Simulation summary

r2SCAN+D3(BJ)-ATM predicts that KLuO2 [P6_3/mmc] (lattice parameters set to KYO2 values) has an εs of 15.0.